DFT results

r²SCAN+rVV10 run on P63/mmc Zr(0001) on Immm Sr2PdO3(001) (remark: this method failed a lab check: work of separation) finished: W_sep = 2.48 J m-2
r²SCAN+rVV10 run on Ta (110) deposited on TiO2 (100) (P4_2/mnm) finished: shortest nearest-neighbour distance across the interface = 1.95 Å, interfacial dipole energy = -0.53 eV
r²SCAN+rVV10 run on In (101) on N-terminated Ta2N (11−21) (ε-Fe2N type) finished: W_sep = 1.23 J m-2, adhesion work (no more than twice the surface energy of the metal) = 1.03 J m-2, contact angle (CA) = 0 deg, separation between the metal and substrate slabs = 1.84 Å
r²SCAN+rVV10 run on ScPd3 (110) deposited on MgGeN2 (010) (remark: this method failed a lab check: work of separation) finished: W_sep = 2.38 J m-2
r²SCAN+rVV10 with HSE06 band edges run on Pnnm CaCl2(100) on R3m Sb2TeSe2(0001) finished: valence-band offset (film minus the substrate) = -3.90 eV, conduction-band offset (film minus the substrate) = 2.64 eV
r2SCAN run on interfacial O interstitial, NiSi(010) on Si(001), sheet concentration of 1.69×10¹⁴ atoms/cm² (remark: another sort of site lies lower; an idealized interface; this method failed its lab check) finished: ΔE (main interface site → interstitial site in Si interior) = 0.45 eV, energy at an interstitial site in the interface with respect to the main interfacial site = 0.00 eV, energy of an interstitial in bulk NiSi relative to the main interface site = 2.88 eV, E_rel (Ni site, NiSi interior, main interface site = 0) = 1.56 eV
r2SCAN run on Ir3Ta in contact with amorphous Al2O3 (remark: a learned potential made the glass) finished: Φ_m of the separated electrode = 4.666 eV, rigid work of separation = 2.207 J m-2
r²SCAN with hybrid band edges run on GaN/amorphous BexSr1−xO (x = 0.7) interface (remark: a learned potential made the glass) finished: valence band offset (VBO, barrier for holes) = 1.585 eV